Calculations on the reaction [C2H2N3]* + Ru(tmm)(CO)3 → [C2H2N3]Ru(tmm)(CO)2* + CO (Ru(tmm)(CO)3 = tricarbonyl(trimethylenemethane)ruthenium) at a full inhibitor layer of 1,2,4-triazole (bound by triazole → C2H2N3* + ½ H2; 5.4 per nm²) on clean copper (111) surface (surface cell area 1.48 nm², p = 10 Pa) with transition-state theory on r2SCAN+rVV10 (remark: not checked against measurements; an unconfirmed saddle; with estimated vibrations) yield an Arrhenius parameter Ea for the rate constant from the adsorbed state at 250 °C of 1.31 eV, a log10 of the first-order pre-exponential factor for reaction of the adsorbed species in s⁻¹ at 250 °C of 12.6, a decadic logarithm of the rate coefficient in s⁻¹ for reaction out of the adsorbed state at 250 °C of -0.1, a common logarithm of the rate coefficient for the reverse process (per second) at 250 °C of 5.9 and a log10 of the reaction probability per surface collision at 250 °C of -14.3. Calculations on the reaction O-H* + Si(nBu)(OH)3 → O-Si(nBu)(OH)2* + H2O (Si(nBu)(OH)3 = butyltrihydroxysilane) on OH-terminated amorphous SiO2 (4.1 OH nm⁻²) (surface cell area 1.45 nm², p = 10 Pa) with transition-state theory on ωB97M-V//r2SCAN+rVV10 (remark: r2SCAN+rVV10 missed its lab check on sticking probabilities; one patch of a glass that a learned potential made; the slab has a lower form; with estimated vibrations) yield an Arrhenius parameter Ea for the rate constant from the adsorbed state at 250 °C of 1.23 eV, a common logarithm of the rate coefficient for the reverse process (per second) at 250 °C of -2.7 and a log10 of the reaction probability per surface collision at 250 °C of -7.7. With transition-state theory on r2SCAN+rVV10, we obtain for the reaction Hf(NMe2)4 → C8H23HfN4* + H* (by C-H scission; Hf(NMe2)4 = tetrakis(dimethylamido)hafnium) at a full inhibitor layer of tris(dimethylamino)(methyl)silane (bound by SiMe(NMe2)3 → SiC5H15N2* + C2H6N*; 1.3 per nm²), less one molecule per cell, on clean tungsten (110) surface (surface cell area 1.48 nm², p = 10 Pa) (remark: not checked against measurements; with estimated vibrations) an Arrhenius parameter Ea for the rate constant from the adsorbed state at 250 °C of 0.36 eV, a log10 of the first-order pre-exponential factor for reaction of the adsorbed species in s⁻¹ at 250 °C of 13.1, a decadic logarithm of the rate coefficient in s⁻¹ for reaction out of the adsorbed state at 250 °C of 9.6, a common logarithm of the rate coefficient for the reverse process (per second) at 250 °C of 3.1 and a log10 of the reaction probability per surface collision at 250 °C of 0.0. With transition-state theory on rev-vdW-DF2//r2SCAN+rVV10, we obtain for the reaction O-H* + HfCl4 → O-HfCl3* + HCl at a full inhibitor layer of FC6H4NH2 (bound by FC6H4NH2 + OH* → C6H5NF* + H2O; 3.3 per nm²) on OH-terminated amorphous HfO2 (6.7 OH nm⁻²) (surface cell area 1.19 nm², p = 10 Pa) (remark: not checked against measurements; from a constrained structure, not a true saddle; one patch of a glass that a learned potential made; the top may be a constrained point on the way into the layer; with estimated vibrations) an Arrhenius parameter Ea for the rate constant from the adsorbed state at 250 °C of 0.46 eV, a decadic logarithm of the rate coefficient in s⁻¹ for reaction out of the adsorbed state at 250 °C of 9.4 and a log10 of the reaction probability per surface collision at 250 °C of -3.4. Calculations on the reaction Mo(cht)(CO)3 → C10H7MoO3* + H* (by C-H scission, on the surface's metal atoms; Mo(cht)(CO)3 = tricarbonyl(cycloheptatriene)molybdenum) at a full inhibitor layer of 3-hexyne (bound by hexyne → C6H9* + ½ H2; 2.8 per nm²), less one molecule per cell, on bare TiN(100) (1.78 nm² cell, gas at 10 Pa) with transition-state theory on optB88-vdW//r2SCAN+rVV10 (remark: not checked against measurements; from a constrained structure, not a true saddle; its electronic state is in doubt; other bonds change too; with estimated vibrations) yield an Arrhenius parameter Ea for the rate constant from the adsorbed state at 250 °C of 1.61 eV and a decadic logarithm of the rate coefficient in s⁻¹ for reaction out of the adsorbed state at 250 °C of -2.4.